First-principles data

With PBEsol, we obtain for Ru₆Al₅P [Immm] an elastic Debye temperature of 536.1 K. With PBEsol, we obtain for Mn4AgC2As [P-6m2] an elastic Debye temperature of 466.1 K. With PBEsol, we obtain for MgMoMn₂B₄ [Pmmm] an elastic Debye temperature of 753.4 K. Calculations on Hf₂Pt₂GaBi [P4̄m2] with PBEsol yield an elastic Debye temperature of 252.6 K. Calculations on ScTiNi [Pnma] with PBEsol yield an elastic Debye temperature of 369.1 K. Calculations on BeHg2Zn2Se5 [R3m] with r2SCAN yield an elastic Debye temperature of 209.8 K. Calculations on Mg₂STe [I4̄2d] with r2SCAN yield an elastic Debye temperature of 259.3 K. With PBEsol, we obtain for L-LiTa₃O₈ an elastic Debye temperature of 418.0 K. With r2SCAN, we obtain for Sc₄InSeS₂ [P2/m] an elastic Debye temperature of 394.2 K. Calculations on NbAs₂ [C2/m] (initial structure: C2) with r2SCAN yield an elastic Debye temperature of 453.2 K. With PBEsol, we obtain for LuAg5 [C2/m] an elastic Debye temperature of 206.0 K. Calculations on Ta4Ga3Al [Pmm2] with r2SCAN yield an elastic Debye temperature of 334.0 K. Calculations on InB₄Sb₅ [Imm2] with PET-OMat-S (machine-learned potential) yield an elastic Debye temperature of 347.4 K. With r2SCAN, we obtain for Cr₅Al [C2/m] an elastic Debye temperature of 622.9 K. With BEEF-vdW, we obtain for LiHf₂N₃ [P3̄m1] an elastic Debye temperature of 433.7 K. Calculations on MnRuFeAl [F4̄3m] with optPBE-vdW (remark: not the ground state) yield an elastic Debye temperature of 543.0 K.